DFT results

formula  symmetry  system  theory  result
CeHf3O8  P1  -  DFT-r2SCAN  high-frequency dielectric constant ε∞ 5.36; min. optical phonon freq. (Γ point) 91 cm⁻¹; maximum zone-center phonon frequency with LO-TO splitting 751 cm⁻¹; average frequency of the IR-active modes 168 cm⁻¹
DyAsTe  Pnma  -  vdW-DF-cx  enthalpy of formation -1.3 eV atom⁻¹
Co2Al2Si  P-3m1  -  DFT-r2SCAN  minimum plasma frequency over all directions 4.12 eV; largest principal plasma frequency 5.38 eV; unscreened plasma frequency along a 5.38 eV; ωp (E ∥ b) 5.38 eV; c-axis plasma frequency 4.12 eV; rms Fermi velocity 4.52 10⁵ m/s
CaMg3SiN4  I4_1/a  -  r²SCANh  static dielectric constant 14
YScZn  P4/nmm  -  r²SCAN+rVV10  largest atomic magnetic moment 0.34 Bohr magnetons; μ_0M_s 0.07 T; modulus of the electron spin polarization P(EF) 7 %; lowest energy among non-FM spin configurations, referenced to FM 5 meV per magnetic atom
Tb5SnTe5  C2/m  (20-1) facet  r²SCAN+rVV10  E_surf 0.7 J/m^2
Li4Zn3Ga  P-4m2  -  DFT-r2SCAN  magnetic moment 0.0 μ_B/atom
CdZn4Se5  I-4  -  DFT-r2SCAN  magnetic moment 0.0 μ_B/atom
EuB2S4  P21/c  -  DFT-r2SCAN  mean free path above which phonons carry half of the heat at 300 K (Boltzmann transport, r²SCAN) 22.0 nm; Γ_4ph/Γ_total of heat-carrying phonons at 300 K (r2SCAN, BTE) 7.7 %
K2NiF4-type Ba2ZrO4  -  -  DFT-r2SCAN  lattice thermal conductivity κa at 300 K from r2SCAN BTE calculations 3.93 W m-1 K-1; κL along b at 300 K (r2SCAN, phonon BTE) 3.93 W m-1 K-1; κph ∥ c (300 K, BTE, r2SCAN) 2.98 W m-1 K-1; mean free path above which phonons carry half of the heat at 300 K (Boltzmann transport, r²SCAN) 11.1 nm; isotope-pure κph at T = 300 K, averaged over directions (BTE, r2SCAN) 3.63 W m-1 K-1; Γ_4ph/Γ_total of heat-carrying phonons at 300 K (r2SCAN, BTE) 17.6 %
MgHfN2  I4_1/amd  -  DFT-HSE06  theoretical energy band gap 1.8 eV
KTaSe3  P6_3mc  -  r²SCAN+rVV10  degree of current spin polarization (negative when minority-spin dominated) 0.00 %; rms Fermi velocity 2.49 10⁵ m/s; minimum plasma frequency over all directions 0.72 eV; electron mean free path–resistivity product λρ_0 183.8 10⁻¹⁶ Ω m²; resistivity–mean free path product along the most favorable axis 159.8 10⁻¹⁶ Ω m²; resistivity–mean free path product along the least favorable axis 262.7 10⁻¹⁶ Ω m²
Y2TeSe2  Immm  -  HSE06+D3  theoretical direct band gap 2.45 eV; density 5.10 g/cm^3; energy above the convex hull of competing phases 80 meV/atom
hercynite (FeAl2O4)  -  (100) facet  DFT-r2SCAN  work function φ 3.8 eV
Y5SiS4  I4/m  -  DFT-r2SCAN  bulk modulus B 90 GPa
Sr2PrInTe5  Cmc2_1  -  r²SCAN+rVV10  density 5.66 g/cm^3; energy above the convex hull of competing phases 29 meV/atom